Compound & Space group & Case & expt. & Theory & Remark & Result \\
\hline
MgPd₂Cu & P4/mmm & - & - & DFT-PBEsol & - & DOS within ~0.4 eV of E_F 0.282 states/eV per atom \\
rock-salt CdSe & - & substitutional Pb on the Cd site, sublattice concentration 1/16 & - & DFT-PBEsol & - & energy of substitution -0.26 eV \\
SrBiO₃ & R3̄ & - & - & DFT-r2SCAN & - & bulk elastic modulus 114 GPa \\
Y4RuNi3 & P4/mmm & (110) surface, 4.7 Å film & - & DFT-PBEsol & - & specific surface energy 1.21 J/m2 \\
Ga₄NPAs₂(100) surface & I4̄2m & t_film = 8.0 Å & - & DFT-HSE06 & doubtful: the run may have ended in a false, metastable or unconverged electronic or spin state & theoretical electronic band gap 0.00 eV \\
TiPd₄(001) surface & I4/m & t_film = 5.8 Å & - & DFT-r2SCAN & - & specific surface energy 1.78 J/m2 \\
Rh5PtAl6 & Cmmm & neutral Al vacancy (next to 6 Al, 2 Pt and 6 Rh), 36-atom cell, from the pure elements & - & MACE-MPA-0 (machine-learned potential) & - & formation energy E_f 2.04 eV \\
BaRh₂SnAs & I4mm & substitutional Zn on the As site, sublattice concentration 1/5 & - & optB88-vdW & doubtful: it includes the strain energy of another functional's geometry & energy of substitution 0.81 eV \\
Ba₂Au₂Sn(100) surface & Immm & t_film = 4.8 Å & - & DFT (LDA) & - & specific surface energy 0.88 J/m2 \\
hexagonal CdTe & - & substitutional Sn on the Te site, sublattice concentration 1/18 & - & DFT-HSE06 & - & energy of substitution 3.15 eV \\
rock-salt BaO & Fm-3m & Si substituting for O, 3.7% Si & undoped BaO (NaCl structure, Fm-3m): band gap 3.98 eV (2 K, direct, at X) & DD-r²SCANH & doubtful: the cells may be in different spin or electronic states, so their differences needn't come from the stated change & theoretical largest E_g near the Fermi energy 2.093 eV; theoretical energy of the lowest unoccupied state relative to the highest occupied state 2.093 eV \\
CdHgZnTe₃(112̄0) surface & P3m1 & t_film = 9.0 Å & - & DFT-r2SCAN & - & specific surface energy 0.20 J/m2 \\
K3LiIrO4 & C2/c & neutral Li vacancy, 36-atom cell & - & DFT-r2SCAN & - & net magnetic moment of the simulation cell (spin only) 11 μ_B; largest atomic spin magnetic moment 1.371 μ_B \\
Ta₅W₄Pt(110) surface & P4/mmm & t_film = 9.1 Å & - & MACE-MPA-0 (machine-learned potential) & - & specific surface energy 2.64 J/m2 \\
MgSc₃Zn(110) surface & Cmcm & t_film = 9.1 Å & - & DFT-r2SCAN & - & work function Φ 3.34 eV \\
NbAu₂ & I4/mmm & neutral Au vacancy defect, 27-atom supercell & - & DFT-PBEsol & - & DOS within ~0.4 eV of E_F 0.717 states/eV per atom \\
stannite Cu₂ZnSiTe₄ & I4̄2m & substitutional Zr on the Zn site, sublattice concentration 1/5 & - & DFT-PBEsol & doubtful & net magnetic moment of the simulation cell (spin only) 0.493 μ_B; largest atomic spin magnetic moment 0.209 μ_B \\
La2PdZn & P21/m & Al substituting for Zn, 1 in 8 & - & DFT-r2SCAN & - & energy of substitution 0.02 eV \\
Al5P3Sb2 & Imm2 & (100) surface, 6.1 Å film & - & DFT-PBEsol & - & electron affinity (EA) 5.18 eV \\
Ta₂VFe(110) surface & P4/mmm & t_film = 8.7 Å & - & DFT-r2SCAN & doubtful: it includes the strain energy of another functional's geometry & specific surface energy 2.71 J/m2 \\
Ca₂IrAgC & P4/mmm & substitutional Pb on the Ag site, sublattice concentration 1/6 & - & PET-OMat-S (machine-learned potential) & - & energy of substitution -0.26 eV \\
rutile VO2 & P42/mnm & H substituting for O, 1 in 16 & - & HSE12 & doubtful: the cell isn't fully relaxed & DOS within ~0.4 eV of E_F 0.000 states/eV per atom; net magnetic moment of the simulation cell (spin only) 9 μ_B; largest atomic spin magnetic moment 1.591 μ_B \\
PdCoGe & P4/nmm & - & - & DFT-PBEsol & - & total magnetic moment per atom 0.15 μB per atom \\
TaW₃S₅Se₃ & Pm & neutral S vacancy defect (site 2 of 5), 24-atom supercell, referenced to the pure elements & - & HSE06+D3(BJ) & doubtful: it includes the strain energy of another functional's geometry & formation energy E_f 4.38 eV \\
CoPd₆Sb & P4/mmm & - & - & DFT-PBEsol & - & volume per atom 14.8 Å³/atom \\
ordered Rb₀.₄Na₀.₆Br & C2/m & - & - & HSE12s & - & theoretical electronic band gap 5.18 eV \\
Ni₂AuGa & - & (100) slab, thickness ≈ 9 Å, indices referred to the ordered cell, Pt substituted for the outermost Ni & - & DFT-PBEsol & - & DOS within ~0.2 eV of E_F 0.513 states/eV per atom \\
Zr₃S₂Se₄ & - & neutral Zr vacancy defect (next to 4 S and 2 Se) in a sheet, 27-atom supercell, referenced to the pure elements & - & MACE-MPA-0 (machine-learned potential) & - & formation energy E_f 6.77 eV \\
CoCuAl₃ & R3m & - & - & EAM (force field) & - & G_VRH 34.27 GPa; Hill Young's modulus E_H 90.61 GPa; C11 143.8 GPa; C12 67.10 GPa; C13 56.37 GPa; C33 120.8 GPa \\
Sc4Ir2Rh & R-3m & (0001) surface, 14.6 Å film & - & DFT-r2SCAN & - & work function Φ 2.84 eV \\
LaCu₂Bi₂S₂O₄ & I4/mmm & neutral Cu antisite on the S site, 33-atom supercell & - & MS-PBEl & - & DOS within ~0.4 eV of E_F 0.325 states/eV per atom \\
ordered LaAs₀.₅Sb₀.₃₇₅P₀.₁₂₅ & I4/mmm & - & - & DFT-r2SCAN & - & energy relative to the composition-weighted average of La₂AsSb and La₂AsP in their P4/mmm forms 3.442 meV atom⁻¹ \\